Simulation summary

| Compound | Symmetry | Case | Functional | Remark | d_min(N–N) [Å] | Smallest separation between any nitrogen atom and its nearest silicon neighbour [Å] | Smallest separation between any nitrogen atom and its nearest titanium neighbour [Å] | d_min(Si–Si) [Å] | Smallest separation between any silicon atom and its nearest titanium neighbour [Å] | d_min(Ti–Ti) [Å] |
|---|---|---|---|---|---|---|---|---|---|---|
| TiSi | Pnma | randomly distributed substitutional N on Si sites, 12% of Si sites, equivalent to 6.2 per 100 total lattice sites | DFT-PBEsol | many defects may have changed form on relaxing | 2.86 | 2.76 | 1.89 | 2.33 | 2.42 | 2.77 |